First-principles data

[RPBE ΔSCF on r2SCAN+rVV10 geometries] bare RuAl(110), Cr atom (in C5CrO5; bonded to 5 C and O, and to 2 Al of the surface) of reacted Cr(CO)6 (split into C5CrO5 (on Al and Ru) and CO (on Al and Ru)), coverage 1.00 per nm² (remark: its lab check passed, but had no case like this; its calibration, in a metal, may not carry over; other products may be lower; less sure for a transition metal in a compound): Cr 2p3/2 binding energy (referenced to the Fermi level, calibrated to one measured line) = 573.90 eV
[RPBE ΔSCF on r2SCAN+rVV10 geometries] gaseous dichlorodioxochromium (CrO2Cl2), Cr atom (bonded to 2 O and 2 Cl), free molecule (remark: its calibration, in a metal, may not carry over; functionals disagree widely; less sure for a transition metal in a compound): vacuum-referenced Cr 2p3/2 core-level binding energy calibrated against one experimental peak = 586.27 eV
[r2SCAN ΔSCF on r2SCAN+rVV10 geometries] bare, unpassivated NiSi(010) (space group No. 62, Pnma setting, b shortest), Cr atom (in C5CrO5; bonded to 5 C, and to Si and Ni of the surface) of reacted Cr(CO)6 (split into C5CrO5 (on Ni and Si) and CO (on Ni)), surface coverage 0.89 nm⁻² (remark: its lab check passed, but had no case like this; the thin slab distorts; the surface is metastable, as it has a lower form; its calibration, in a metal, may not carry over; other products may be lower; less sure for a transition metal in a compound): Cr 2p3/2 binding energy (referenced to the Fermi level, calibrated to one measured line) = 574.60 eV
[RPBE ΔSCF on r2SCAN+rVV10 geometries] bare Cu(111) slab, Cr atom (in C5CrO5; bonded to 5 C, and to 2 Cu of the surface) of reacted Cr(CO)6 (split into C5CrO5 (on Cu) and CO (on Cu)), surface coverage 1.14 nm⁻² (remark: its lab check passed, but had no case like this; its calibration, in a metal, may not carry over; other products may be lower; less sure for a transition metal in a compound): Cr 2p3/2 binding energy (referenced to the Fermi level, calibrated to one measured line) = 574.38 eV